First-principles data

With DFT (r2SCAN), we obtain for ScZrRh2 (P4/mmm, No. 123) an elastic constant C11 of 228 GPa, an elastic constant C12 of 121 GPa, an elastic constant C13 of 137 GPa, an elastic constant C33 of 210 GPa, an elastic constant C44 of 51.0 GPa and an elastic constant C66 of 1.9 GPa.